{"compound": "cubic N₂O₄", "method": "r2SCAN+rVV10", "crystal density [g/cc]": 2.10, "energy above the convex hull of competing phases [meV per atom]": -66, "cohesive energy per atom [eV per atom]": 3.70, "measured": "density = 1.979 g/cm³ (solid, 78 K)"}
{"compound": "La2ZnSiO6", "space_group": "P-1", "method": "DFT (PBEsol)", "crystal density [g/cc]": 5.56, "energy above the convex hull of competing phases [meV per atom]": 59}
{"compound": "Cu6GeAs", "space_group": "Fm-3m", "method": "DFT-LDA", "crystal density [g/cc]": 9.15, "energy above the convex hull of competing phases [meV per atom]": 31, "density of states at the Fermi energy [per eV per atom]": 0.31}
{"compound": "Ni4Nb2O9", "space_group": "P-3c1", "method": "r2SCAN+U", "crystal density [g/cc]": 5.91, "energy above the convex hull of competing phases [meV per atom]": 22}
{"compound": "cubic ScPt₃H", "space_group": "Pm3̄m", "method": "r2SCAN meta-GGA", "crystal density [g/cc]": 15.84, "energy above the convex hull of competing phases [meV per atom]": 108, "cohesive energy per atom [eV per atom]": 5.45, "density of states at the Fermi energy [per eV per atom]": 0.04}
{"compound": "monoclinic Nb₂SiTe₄", "space_group": "P2₁/c", "system": "NSP calculation", "method": "r2SCAN+rVV10", "crystal density [g/cc]": 6.58, "cohesive energy per atom [eV per atom]": 4.62}
{"compound": "Li2AgIn2AlTe6", "space_group": "I-42d", "method": "r2SCAN meta-GGA", "crystal density [g/cc]": 4.88, "energy above the convex hull of competing phases [meV per atom]": 2, "cohesive energy per atom [eV per atom]": 3.01}
{"compound": "hexagonal MoSi₂", "space_group": "P6₂22", "method": "r2SCAN meta-GGA", "crystal density [g/cc]": 6.31, "cohesive energy per atom [eV per atom]": 5.44, "density of states at the Fermi energy [per eV per atom]": 0.029, "measured": "MoSi2 (I4/mmm): density = 6.31 g/cm³ (given as specific gravity)"}
{"compound": "GeSi11C12", "space_group": "P-4m2", "method": "r2SCAN meta-GGA", "crystal density [g/cc]": 3.48, "energy above the convex hull of competing phases [meV per atom]": 36, "cohesive energy per atom [eV per atom]": 6.34}
{"compound": "monoclinic GaSO₃Cl₂F", "space_group": "Cm", "method": "r2SCAN+rVV10", "crystal density [g/cc]": 2.51, "energy above the convex hull of competing phases [meV per atom]": 52, "cohesive energy per atom [eV per atom]": 3.77}
{"compound": "monoclinic Ag₂Ga₂Te₃Se", "space_group": "C2", "method": "r2SCAN+rVV10", "crystal density [g/cc]": 5.92, "energy above the convex hull of competing phases [meV per atom]": 9, "cohesive energy per atom [eV per atom]": 3.17}
{"compound": "Ti2MoC3", "space_group": "P63/mmc", "method": "r2SCAN meta-GGA", "crystal density [g/cc]": 6.24, "energy above the convex hull of competing phases [meV per atom]": -16, "cohesive energy per atom [eV per atom]": 7.07, "density of states at the Fermi energy [per eV per atom]": 0.03}
{"compound": "cubic Ba₂SnSbO₆", "space_group": "Fm3̄m", "method": "r2SCAN meta-GGA", "crystal density [g/cc]": 6.90, "energy above the convex hull of competing phases [meV per atom]": 57, "cohesive energy per atom [eV per atom]": 5.00, "density of states at the Fermi energy [per eV per atom]": 0.08}
{"compound": "Sc2ZrN3", "space_group": "Immm", "method": "r2SCAN meta-GGA", "crystal density [g/cc]": 5.33, "energy above the convex hull of competing phases [meV per atom]": 2, "cohesive energy per atom [eV per atom]": 6.83, "density of states at the Fermi energy [per eV per atom]": 0.19}
{"compound": "AgSbTe3", "space_group": "R-3m", "method": "r2SCAN+D4", "crystal density [g/cc]": 7.00, "energy above the convex hull of competing phases [meV per atom]": 29, "density of states at the Fermi energy [per eV per atom]": 0.41}
{"compound": "monoclinic B₂F₄", "space_group": "P2₁/c", "method": "rev-vdW-DF2", "crystal density [g/cc]": 1.98, "energy above the convex hull of competing phases [meV per atom]": 122, "measured": "density = 1.92 g/cm³ (monoclinic, calculated from crystal structure)"}
{"compound": "orthorhombic TaPt₂", "space_group": "Immm", "method": "r2SCAN meta-GGA", "crystal density [g/cc]": 20.03, "energy above the convex hull of competing phases [meV per atom]": 18, "cohesive energy per atom [eV per atom]": 7.20, "density of states at the Fermi energy [per eV per atom]": 0.50}
{"compound": "monoclinic TaNbSi₄P₈", "space_group": "Pm", "method": "r2SCAN+D4", "crystal density [g/cc]": 3.90, "energy above the convex hull of competing phases [meV per atom]": 53, "density of states at the Fermi energy [per eV per atom]": 0.12}
{"compound": "Tl4Cu6O5", "space_group": "P31c", "method": "r2SCAN+U", "crystal density [g/cc]": 8.28, "energy above the convex hull of competing phases [meV per atom]": 44}
{"compound": "monoclinic Y₄NbN₅", "space_group": "C2/m", "method": "r2SCAN meta-GGA", "crystal density [g/cc]": 6.35, "energy above the convex hull of competing phases [meV per atom]": 54, "cohesive energy per atom [eV per atom]": 6.47, "density of states at the Fermi energy [per eV per atom]": 0.22}
{"compound": "monoclinic Lu₆Th₂V₅Re₃B₃₂", "space_group": "Pm", "method": "r2SCAN meta-GGA", "crystal density [g/cc]": 9.12, "energy above the convex hull of competing phases [meV per atom]": 25, "cohesive energy per atom [eV per atom]": 6.61, "density of states at the Fermi energy [per eV per atom]": 0.03}
{"compound": "tetragonal PtSnO₄", "space_group": "I4₁md", "method": "r2SCAN meta-GGA", "crystal density [g/cc]": 9.10, "energy above the convex hull of competing phases [meV per atom]": 18, "cohesive energy per atom [eV per atom]": 4.61}
{"compound": "rhombohedral AgNO₃", "space_group": "R3c", "method": "r2SCAN+rVV10", "crystal density [g/cc]": 4.70, "energy above the convex hull of competing phases [meV per atom]": -63, "cohesive energy per atom [eV per atom]": 3.64, "measured": "AgNO3 (orthorhombic, Pbca): density = 4.35 g/cm³"}
{"compound": "trigonal In₂SnSe₃", "space_group": "P3m1", "method": "r2SCAN meta-GGA", "crystal density [g/cc]": 6.03, "cohesive energy per atom [eV per atom]": 3.10, "density of states at the Fermi energy [per eV per atom]": 0.074}
{"compound": "cubic Zr₈ON₆", "space_group": "Fm3̄m", "method": "r2SCAN meta-GGA", "crystal density [g/cc]": 7.15, "energy above the convex hull of competing phases [meV per atom]": 73, "cohesive energy per atom [eV per atom]": 7.03, "density of states at the Fermi energy [per eV per atom]": 0.36}
{"compound": "tetragonal MgIn₂P₄", "space_group": "I4̄2d", "method": "r2SCAN+rVV10", "crystal density [g/cc]": 3.70, "energy above the convex hull of competing phases [meV per atom]": 132, "cohesive energy per atom [eV per atom]": 3.34}
{"compound": "hexagonal W₃ReC₄", "space_group": "P6̄m2", "method": "r2SCAN meta-GGA", "crystal density [g/cc]": 15.86, "energy above the convex hull of competing phases [meV per atom]": 22, "cohesive energy per atom [eV per atom]": 7.86, "density of states at the Fermi energy [per eV per atom]": 0.18}
{"compound": "orthorhombic SO₂Cl₂", "space_group": "Fdd2", "method": "optB86b-vdW", "crystal density [g/cc]": 2.10, "energy above the convex hull of competing phases [meV per atom]": -53}
{"compound": "monoclinic Zn₇(CN₂)₆(OH)F", "space_group": "Cm", "method": "r2SCAN+rVV10", "crystal density [g/cc]": 3.43, "energy above the convex hull of competing phases [meV per atom]": 31, "cohesive energy per atom [eV per atom]": 4.73}
{"compound": "rhombohedral LiZr₂N₂Cl₂", "space_group": "R3̄m", "method": "rev-vdW-DF2", "crystal density [g/cc]": 4.27, "density of states at the Fermi energy [per eV per atom]": 0.39}
{"compound": "trigonal Sc₈O₇", "space_group": "P3̄m1", "method": "r2SCAN meta-GGA", "crystal density [g/cc]": 4.40, "energy above the convex hull of competing phases [meV per atom]": 79, "cohesive energy per atom [eV per atom]": 6.40, "density of states at the Fermi energy [per eV per atom]": 0.43}
{"compound": "orthorhombic KCaAg₈Au₂", "space_group": "Pmmm", "method": "DFT (PBEsol)", "crystal density [g/cc]": 9.01, "density of states at the Fermi energy [per eV per atom]": 0.29}